DFT results

Crystal  Case  Theory  Enthalpy relative to the P63mc phase (form 1) [meV per atom]
wurtzite SiC  under a pressure of 12 GPa, initially wurtzite-type  non-SCC DFTB (tight binding)  8.74